Computed values

When AlBS3 (Cmc21) is calculated with r2SCAN+rVV10 shifted to the HSE06 gap, the onset of direct absorption at 1 per μm is 3.66 eV, the theoretical onset above band gap is 0.45 eV, the onset of direct absorption at 10 per μm is 4.98 eV, the direct absorption at 589 nm is 0.00 per μm and the efficiency of an ideal solar cell 0.5 μm thick by direct absorption is 0.7 %.
When Rb2CaThSe4 (P2/m) is calculated with r2SCAN+rVV10 shifted to the HSE06 gap, the onset of direct absorption at 1 per μm is 3.35 eV, the theoretical onset above band gap is 0.59 eV, the onset of direct absorption at 10 per μm is 3.66 eV, the direct absorption at 589 nm is 0.00 per μm and the efficiency of an ideal solar cell 0.5 μm thick by direct absorption is 2.5 %.
When CdSb2O6 (P-31m) is calculated with r2SCAN shifted to the HSE06 gap, the onset of direct absorption at 1 per μm is 3.88 eV, the theoretical onset above band gap is 0.34 eV, the onset of direct absorption at 10 per μm is 5.08 eV, the direct absorption at 589 nm is 0.00 per μm and the efficiency of an ideal solar cell 0.5 μm thick by direct absorption is 0.1 %.
We ran r2SCAN+rVV10 shifted to the HSE06 gap on C15H14FNO4 (Pc) and found that its onset of direct absorption at 1 per μm is 5.20 eV, its theoretical onset above band gap is 0.10 eV, its onset of direct absorption at 10 per μm is 5.56 eV, its direct absorption at 589 nm is 0.00 per μm and its efficiency of an ideal solar cell 0.5 μm thick by direct absorption is 0.0 %.
We ran r2SCAN+U shifted to the HSE06 gap on LiUF5 (I41/a) and found that its onset of direct absorption at 1 per μm is 3.56 eV, its theoretical onset above band gap is 0.22 eV, its onset of direct absorption at 10 per μm is 6.89 eV, its direct absorption at 589 nm is 0.00 per μm and its efficiency of an ideal solar cell 0.5 μm thick by direct absorption is 1.1 %.
We ran r2SCAN+U shifted to the HSE06 gap on Tl2Mn(SeO4)2·6H2O (P21/c) and found that its onset of direct absorption at 1 per μm is 4.85 eV, its theoretical onset above band gap is 0.47 eV, its onset of direct absorption at 10 per μm is 6.03 eV, its direct absorption at 589 nm is 0.00 per μm and its efficiency of an ideal solar cell 0.5 μm thick by direct absorption is 0.0 %.
When SrAl2O4 (C2) is calculated with r2SCAN shifted to the HSE06 gap, the onset of direct absorption at 1 per μm is 6.49 eV, the theoretical onset above band gap is 0.60 eV, the onset of direct absorption at 10 per μm is 7.17 eV, the direct absorption at 589 nm is 0.00 per μm and the efficiency of an ideal solar cell 0.5 μm thick by direct absorption is 0.0 %.
We ran r2SCAN+rVV10 shifted to the HSE06 gap on K5I4Cl (Immm) and found that its onset of direct absorption at 1 per μm is 5.07 eV, its theoretical onset above band gap is 0.09 eV, its onset of direct absorption at 10 per μm is 6.06 eV, its direct absorption at 589 nm is 0.00 per μm and its efficiency of an ideal solar cell 0.5 μm thick by direct absorption is 0.0 %.
We ran r2SCAN+rVV10 shifted to the HSE06 gap on AuAlS2 (Cmme) and found that its onset of direct absorption at 1 per μm is 3.31 eV, its theoretical onset above band gap is 0.25 eV, its onset of direct absorption at 10 per μm is 3.68 eV, its direct absorption at 589 nm is 0.00 per μm and its efficiency of an ideal solar cell 0.5 μm thick by direct absorption is 2.1 %.
When Cs3KSb2O5 (Cm) is calculated with r2SCAN+rVV10 shifted to the HSE06 gap, the onset of direct absorption at 1 per μm is 3.55 eV, the theoretical onset above band gap is 0.05 eV, the onset of direct absorption at 10 per μm is 3.97 eV, the direct absorption at 589 nm is 0.00 per μm and the efficiency of an ideal solar cell 0.5 μm thick by direct absorption is 1.0 %.
When Tl2SrTa2O7 (I4/mmm) is calculated with r2SCAN shifted to the HSE06 gap, the onset of direct absorption at 1 per μm is 4.16 eV, the theoretical onset above band gap is 1.13 eV, the onset of direct absorption at 10 per μm is 4.21 eV, the direct absorption at 589 nm is 0.00 per μm and the efficiency of an ideal solar cell 0.5 μm thick by direct absorption is 0.0 %.
We ran r2SCAN+rVV10 shifted to the HSE06 gap on Ba2SrS3 (Immm) and found that its onset of direct absorption at 1 per μm is 3.38 eV, its theoretical onset above band gap is 0.20 eV, its onset of direct absorption at 10 per μm is 3.69 eV, its direct absorption at 589 nm is 0.00 per μm and its efficiency of an ideal solar cell 0.5 μm thick by direct absorption is 1.7 %.
When SrGe(AsO4)2 (C2/m) is calculated with r2SCAN shifted to the HSE06 gap, the onset of direct absorption at 1 per μm is 5.28 eV, the theoretical onset above band gap is 0.32 eV, the onset of direct absorption at 10 per μm is 6.39 eV, the direct absorption at 589 nm is 0.00 per μm and the efficiency of an ideal solar cell 0.5 μm thick by direct absorption is 0.0 %.
We ran r2SCAN+rVV10 shifted to the HSE06 gap on K2AgLaBr6 (P21/c) and found that its onset of direct absorption at 1 per μm is 4.75 eV, its theoretical onset above band gap is 0.26 eV, its onset of direct absorption at 10 per μm is 4.92 eV, its direct absorption at 589 nm is 0.00 per μm and its efficiency of an ideal solar cell 0.5 μm thick by direct absorption is 0.0 %.
We ran r2SCAN shifted to the HSE06 gap on NaTl(SO4)2 (C2/m) and found that its onset of direct absorption at 1 per μm is 4.13 eV, its theoretical onset above band gap is 0.41 eV, its onset of direct absorption at 10 per μm is 4.43 eV, its direct absorption at 589 nm is 0.00 per μm and its efficiency of an ideal solar cell 0.5 μm thick by direct absorption is 0.0 %.
We ran r2SCAN+rVV10 shifted to the HSE06 gap on AlPNCl5 (P-1) and found that its onset of direct absorption at 1 per μm is 5.57 eV, its theoretical onset above band gap is 0.07 eV, its onset of direct absorption at 10 per μm is 5.83 eV, its direct absorption at 589 nm is 0.00 per μm and its efficiency of an ideal solar cell 0.5 μm thick by direct absorption is 0.0 %.
When C2H8Br3CdN (P21/c) is calculated with r2SCAN+rVV10 shifted to the HSE06 gap, the onset of direct absorption at 1 per μm is 5.01 eV, the theoretical onset above band gap is 0.34 eV, the onset of direct absorption at 10 per μm is 5.24 eV, the direct absorption at 589 nm is 0.00 per μm and the efficiency of an ideal solar cell 0.5 μm thick by direct absorption is 0.0 %.
When monoclinic La2NiMnO6 is calculated with r2SCAN+U shifted to the HSE06 gap, the onset of direct absorption at 1 per μm is 3.35 eV, the theoretical onset above band gap is 0.66 eV, the onset of direct absorption at 10 per μm is 3.40 eV, the direct absorption at 589 nm is 0.00 per μm and the efficiency of an ideal solar cell 0.5 μm thick by direct absorption is 1.5 %.
When Cs2MgBr4 (P21/m) is calculated with r2SCAN+rVV10 shifted to the HSE06 gap, the onset of direct absorption at 1 per μm is 5.68 eV, the theoretical onset above band gap is 0.29 eV, the onset of direct absorption at 10 per μm is 6.59 eV, the direct absorption at 589 nm is 0.00 per μm and the efficiency of an ideal solar cell 0.5 μm thick by direct absorption is 0.0 %.
When CuMgO2 (Cmme) is calculated with r2SCAN shifted to the HSE06 gap, the onset of direct absorption at 1 per μm is 3.27 eV, the theoretical onset above band gap is 0.24 eV, the onset of direct absorption at 10 per μm is 3.47 eV, the direct absorption at 589 nm is 0.00 per μm and the efficiency of an ideal solar cell 0.5 μm thick by direct absorption is 2.4 %.
We ran r2SCAN+U shifted to the HSE06 gap on MgVF5 (P21/c) and found that its onset of direct absorption at 1 per μm is 3.70 eV, its theoretical onset above band gap is 0.03 eV, its onset of direct absorption at 10 per μm is 7.00 eV, its direct absorption at 589 nm is 0.00 per μm and its efficiency of an ideal solar cell 0.5 μm thick by direct absorption is 0.4 %.
When C16H22N2O5 (P1) is calculated with r2SCAN+rVV10 shifted to the HSE06 gap, the onset of direct absorption at 1 per μm is 4.22 eV, the theoretical onset above band gap is 0.07 eV, the onset of direct absorption at 10 per μm is 4.25 eV, the direct absorption at 589 nm is 0.00 per μm and the efficiency of an ideal solar cell 0.5 μm thick by direct absorption is 0.0 %.
When LaBiO3 (R3c) is calculated with r2SCAN shifted to the HSE06 gap, the onset of direct absorption at 1 per μm is 4.50 eV, the theoretical onset above band gap is 0.11 eV, the onset of direct absorption at 10 per μm is 4.60 eV, the direct absorption at 589 nm is 0.00 per μm and the efficiency of an ideal solar cell 0.5 μm thick by direct absorption is 0.0 %.
We ran r2SCAN shifted to the HSE06 gap on KMg3AlSi3O10(OH)2 (P1) and found that its onset of direct absorption at 1 per μm is 6.23 eV, its theoretical onset above band gap is 0.10 eV, its onset of direct absorption at 10 per μm is 8.64 eV, its direct absorption at 589 nm is 0.00 per μm and its efficiency of an ideal solar cell 0.5 μm thick by direct absorption is 0.0 %.